Calculations on GeSi₅ in P3m1 (+1% axial strain in the [0001] direction) with PBE yield a mean transverse strain ε_trans of -0.154 %.

With r2SCAN, we obtain for AlB2-type NbB2 in P6/mmm (+0.5% uniaxial strain along [1-100]) a mean transverse strain ε_trans of -0.110 %.

Calculations on Li13Sn5 in P-3m1 (+0.8% uniaxial strain along [1-100]) with r2SCAN yield a mean transverse strain ε_trans of -0.109 %.

With PBEsol, we obtain for Al₂GaSb₃ in I4̄m2 (+1% axial strain in the [001] direction) a mean transverse strain ε_trans of -0.325 %.

Calculations on GeMg₄O₈Si in P3m1 (-0.8% axial strain in the [0001] direction) with r2SCAN yield a mean transverse strain ε_trans of 0.203 %.

Calculations on MgCdTe2 in P4/mmm (-1.5% uniaxial strain along [001]) with LDA yield a mean transverse strain ε_trans of 0.381 %.

Calculations on AuCuGe₂Zn₂ in R3m (-2% axial strain in the [0001] direction) with PBEsol yield a mean transverse strain ε_trans of 0.770 %.

Calculations on CCrTaW in P3̄m1 (-1.2% axial strain in the [0001] direction) with LDA yield a mean transverse strain ε_trans of 0.305 %.

With PBE+D3(BJ), we obtain for Mo₂NbS₈Ti in P3m1 (-3% axial strain in the [11̄00] direction) a mean transverse strain ε_trans of 0.673 %.

Calculations on N₂NbTa in P3m1 (-1% axial strain in the [112̄0] direction) with PBEsol yield a mean transverse strain ε_trans of 0.249 %.

Calculations on B₄Rh₅ in P6₃/mmc (-2% axial strain in the [112̄0] direction) with PBEsol yield a mean transverse strain ε_trans of 0.861 %.

With PBEsol, we obtain for GeSi₇ in R3m (+3% axial strain in the [0001] direction) a mean transverse strain ε_trans of -0.499 %.

With PBE, we obtain for zinc tantalate (ZnTa₂O₆) in P4₂/mnm (-0.8% axial strain in the [110] direction) a mean transverse strain ε_trans of 0.141 %.

With PBE, we obtain for rutile molybdenum(IV) oxide in P4₂/mnm (-3% axial strain in the [110] direction) a mean transverse strain ε_trans of 0.536 %.

With PBEsol, we obtain for TiO2 in P3121 (+0.8% uniaxial strain along [1-100]) a mean transverse strain ε_trans of -0.301 %.

Calculations on rhombohedral sodium metaniobate in R3c (+0.75% axial strain in the [0001] direction) with PBE yield a mean transverse strain ε_trans of -0.171 %.